First-principles data

Task: estimate the r2SCAN with half a core hole result for an O atom (neighbours Zn at 1.89 Å (which has 4 O), Zn at 1.91 Å (3 O), In at 2.07 Å (5 O); 2.46 Å from the defect) at an O vacancy (charge 0; the missing O was bonded to 1 In, 1 Ga and 1 Zn; nearest metals In at 1.4 Å, Ga at 1.6 Å, Zn at 2.3 Å, Zn at 2.8 Å and Zn at 3.0 Å) in amorphous InGaZnO4 (1 eV broadening, energy scale calibrated to ZnO's measured peak) (remark: not checked against measurements; a learned potential made the glass).
Answer: O K-edge XANES peak cross-section (only peak) 1.26 Mb